Calculated properties

[HSE] trigonal Sc2InN3(10-10) surface (P-3m1, trigonal), 11.2 Å film: conduction band minimum below the vacuum level = 3.18 eV
[GGA-PBE] orthorhombic SrSnO3 (Pnma), (001) surface, 11.6 Å film: conduction band minimum below the vacuum level = 4.62 eV
[r²SCAN] orthorhombic TiNb2MoSi8 (C222, orthorhombic): electronic DOS in a window of about ±0.4 eV centered on the Fermi energy = 0.338 states/eV per atom
[r²SCAN] cubic zirconium(III) nitride(001) surface, 18.2 Å film: electronic DOS in a window of about ±0.2 eV centered on the Fermi energy = 0.313 states/eV per atom
[PBE+D3(BJ)] Bi4AsTe2Se2Br (Cm): heat of formation = -0.27 eV per atom
[r²SCAN+rVV10] orthorhombic Ru2CoNi(110) surface (Pmmm, orthorhombic), 8.4 Å film (remark: doubtful): E_vac − E_F = 5.16 eV
[GGA-PBE] titanium(IV) oxide-II (Pbcn, orthorhombic), Nb at the Ti position (Nb_Ti), 25% Nb: M_tot per cell = 1 Bohr magnetons, maximum site-projected spin moment = 0.334 Bohr magnetons
[r²SCAN] orthorhombic InNa3O2 (Pmmm, orthorhombic), Pb at the In position (Pb_In), 1 in 4: electronic DOS in a window of about ±0.4 eV centered on the Fermi energy = 0.221 states/eV per atom